Simulation summary

Task: estimate the PBEsol ΔSCF on r2SCAN+rVV10 geometries result for an O atom (in a molecule with no bond to the surface; bonded to H and S; donating an H bond to O) of intact adsorbed MeSO3H on amorphous SiO₂ surface at a coverage of 4.1 Si-CH₃ groups per nm² (adsorbate coverage of 0.69 per nm²) (remark: its lab check passed, but had no case like this; one small patch, and a learned potential made the glass).
Answer: binding energy Eb of the oxygen 1s level with respect to the vacuum level of the surface without adsorbates (calibrated to one measured line) 538.18 eV and O 1s CLS relative to the substrate component 0.87 eV

Task: estimate the PBEsol ΔSCF on r2SCAN+rVV10 geometries result for a surface O atom (bonded to 2 Hf, and to Hf of the adsorbate; 0.6 Å below the adsorbate-free surface's top heavy atom) beside the adsorbed product of the step O-H* + HfCl4 → O-HfCl3* + HCl on hydroxyl-covered monoclinic HfO₂(-111) with OH densities of 2.3 nm⁻² (terminal) and 2.3 nm⁻² (bridging) (adsorbate coverage of 0.76 per nm²) (remark: its lab check passed, but had no case like this; the product may have lower forms).
Answer: binding energy Eb of the oxygen 1s level with respect to the vacuum level of the surface without adsorbates (calibrated to one measured line) 535.19 eV and O 1s CLS relative to the substrate component -0.16 eV

Q: What does r2SCAN ΔSCF on r2SCAN+rVV10 geometries give for a surface O atom (bonded to Zn and Ga, and to Si of the adsorbate; 0.4 Å below the adsorbate-free surface's top heavy atom) beside reacted SiHCl3 (split into Cl2HSi (on O) and Cl (on Ga)) on amorphous InGaZnO₄ with a surface OH density of 6.9 nm⁻² (adsorbate coverage of 0.86 per nm²) (remark: its lab check passed, but had no case like this; one small patch, and a learned potential made the glass; the surface is metastable, as it has a lower form; other products may be lower)?
A: The binding energy Eb of the oxygen 1s level with respect to the vacuum level of the surface without adsorbates (calibrated to one measured line) is 536.65 eV, the O 1s CLS relative to the substrate component is 2.10 eV, the initial-state component of the O 1s binding energy shift with respect to the substrate line is 1.17 eV and the final-state contribution to the O 1s core-level shift relative to the substrate peak is 0.93 eV.

Q: What does PBEsol ΔSCF on r2SCAN+rVV10 geometries give for a surface O atom (bonded to H and 2 Al, and to Hf of the adsorbate; donating 2 H bonds to O; level with the adsorbate-free surface's top heavy atom; O-Al 1.85 to 2.06 Å, O-adsorbate Hf 2.30 Å) beside the adsorbed product of the step O-HfCl3* + H2O → O-HfCl2(OH)* + HCl (earlier: HfCl4 binds at O-H and loses Cl as HCl) on hydroxylated α-Al₂O₃(0001) slab carrying 15.3 bridging OH groups per square nanometer of surface (adsorbate coverage of 0.73 per nm²) (remark: its lab check passed, but had no case like this; the product may have lower forms)?
A: The binding energy Eb of the oxygen 1s level with respect to the vacuum level of the surface without adsorbates (calibrated to one measured line) is 535.89 eV and the O 1s CLS relative to the substrate component is 1.55 eV.